Simulation summary

| Compound | Symmetry | System | Theory | Remark | Result |
|---|---|---|---|---|---|
| zinc blende gallium arsenide | #216 | gallium-site vacancy adjacent to an arsenic-on-gallium antisite defect, net spin 0 μB at charge -1 and 1 μB at charge -2 | hybrid DFT (HSE06) | such values missed their lab check | ΔE_rel at q = -1, initial geometry q = -2 0.16 eV; Huang–Rhys factor in charge state -1, starting from the geometry of charge state -2 9.2; 1D effective phonon energy ħΩ, charge -1, -1/-2 CCD 17 meV; ΔE_rel at q = -2, initial geometry q = -1 0.15 eV; Huang–Rhys factor in charge state -2, starting from the geometry of charge state -1 9.1; 1D effective phonon energy ħΩ, charge -2, -1/-2 CCD 16 meV |
| boundary diffusion of N along the Σ13 (431)[-111] symmetric tilt GB in body-centered cubic Mo | - | - | DFT (r2SCAN) | this method missed its lab check | E_a along [-111], with any defect formation energy included 0.90 eV; E_a along [2-57], with any defect formation energy included 1.25 eV; activation energy in the easiest direction minus the bulk value 0.11 eV; ΔQ + E_seg for the direction of lowest activation energy, with ΔQ = Q_gb − Q_bulk -1.55 eV |
| silicon-doped Hf0.25Zr0.75O2, monoclinic P21/c polymorph, 6.25% cation-site doping | - | stress-free, one quasi-random Zr23Hf7Si2O64 cell | DFT (r2SCAN) | not checked against measurements | ⟨ε_∞⟩ 4.66 |
| the aqueous cleavage of the Si-N bond of SiF3-N(SiH3)2 (a cluster model of silicon nitride) by water | - | 6 further explicit waters, in pure water, associative path | ωB97M-V/C-PCM//B3LYP-D4 | this method missed its lab check; the change with temperature is unreliable; the vibrations don't confirm a saddle; ωB97M-V's Si-N barriers are far below those from measured etch rates | log10 of the Eyring rate constant per bond (s⁻¹) in pure water at 80 °C 6.1; log10 of the Eyring rate constant per bond (s⁻¹) in pure water at 160 °C 5.7 |
| non-crystalline In-Zn oxide of metal composition In:Zn = 2:1 | - | O atom (bonded to 2 In and 1 Zn; to 2 In and 2 Zn without the defect; 3.08 Å from the defect) at an O vacancy (charge +2; the missing O was bonded to 3 In and 1 Zn; nearest metals In at 2.3 Å, In at 2.3 Å, In at 2.6 Å, Zn at 2.7 Å and In at 3.3 Å) | DFT (r2SCAN) | not checked against measurements; a learned potential made the glass; includes a lasting rearrangement of the glass; without the cell's charged background, about 0.2 eV higher per unit of positive charge; with the core hole its sign may differ | initial-state contribution to the O 1s binding energy shift from the average over O atoms in the defect-free film -0.29 eV; initial-state chemical shift of the O 1s XPS binding energy from the same atom's defect-free value -0.21 eV |
| Ir(111) with a (2×2) O adlayer at quarter-monolayer coverage in fcc hollows | - | band of the rock of CH3 bonded to Pt (mixed with the bend of CH bonded to two C and Pt; 6 modes per cell) at the reacting site after the step Pt(MeCp)Me3 → C9H15Pt* + H* (Pt(MeCp)Me3 dissociates at a C-H bond of the ring's methyl), 1.0 nm² cell | r2SCAN+rVV10 | not checked against measurements; the product may have lower forms | integrated IR absorption intensity per cell, polarised along the surface normal 11 km/mol |
| β-gallium(III) oxide | - | oxygen-site vacancy adjacent to gallium-site indium, charge +1, spin 1/2, on the Ga site with 4 O at a mean 1.84 Å and the O site with 3 Ga at a mean 1.91 Å, about Cs symmetry, nucleus: O with 3 Ga at 1.85 to 1.90 Å, 3.37 Å from the atom with the most spin, mean of 2 alike | PBEsol on HSE06 geometries | this charge is never the stable one | isotropic ¹⁷O HFCC -17.8 MHz; electron–nuclear dipolar coupling constant T for ¹⁷O (A∥ = A_iso + 2T) -2.65 MHz; nuclear quadrupole coupling constant of ¹⁷O 6.87 MHz; ∫(ρ↑ − ρ↓) dV over the atom's Voronoi cell 0.023 electrons |
| p(2×2) asymmetric-dimer reconstruction of clean Si(100) | - | C atom (bonded to 3 H and Pt; C-Pt 2.05 Å) of intact adsorbed Pt(MeCp)Me3, coverage 0.85 per nm² | PBEsol ΔSCF on r2SCAN+rVV10 geometries | not checked against measurements; partly dissociated, with a bond stretched by over 18%; at best metastable, as a reacted form is lower | core-level C 1s binding-energy shift (relative to C bonded to 3 H and Pt in gaseous Pt(MeCp)Me3) -0.67 eV |
| NH3(ads) → NH2(ads) + H(ads) on the Rh(100) surface | - | - | r2SCAN+rVV10//rev-vdW-DF2 | not checked against measurements | reaction energy for separately adsorbed reactants and products -0.27 eV |
| the gas-phase oxidative addition Ru(acac)2(CO) + HI → RuH(acac)2I(CO) | - | acac: acetylacetonate | PBE0-D3(BJ)//ωB97X-D3(BJ) | the same calculation in ωB97M-V missed its lab check on activation energies | 298 K enthalpy of the transition structure for elementary step 1 of 2 on the singlet PES relative to infinitely separated reactants -23.8 kJ/mol |
| gas-phase dissociative ionization e⁻ + NbCl4(NHtBu) → NbCl3(NHtBu) + Cl⁺ + 2 e⁻ | - | - | ωB97M-V//ωB97X-D3(BJ) | not checked against measurements | reaction threshold energy from thermochemistry at 0 K 15.81 eV |
| cubic Cu2O (copper(I) oxide) | #224 | copper-site vacancy adjacent to copper-site sodium, charge -1, atom: Cu with 2 O at 1.83 to 1.86 Å, 2.9 Å from the defect | r2SCAN ΔSCF | such values missed their lab check, which had only other elements | ΔE_B(Cu 2p) relative to the perfect crystal -0.55 eV; initial-state contribution to the Cu 2p core-level shift relative to the perfect crystal -0.55 eV; ΔE_B(Cu 2p) due to final-state effects (vs. the pristine host) 0.00 eV |